DFT results

PET-MAD-S 1.6 (machine-learned potential) predicts that HgMoF6 (space group P63/mmc) (remark: doubtful: it includes the strain energy of another functional's geometry) has an energy relative to the R-3 phase of 2.21 meV per atom.

LDA gives RbGeCl3 (space group Cmcm, orthorhombic) (remark: doubtful: it includes the strain energy of another functional's geometry) an energy relative to the R-3 phase of -51.55 meV per atom.

PBEsol+D3 gives SrB2S4 (space group Cccm, orthorhombic) an energy relative to the R-3 phase of -81.53 meV per atom.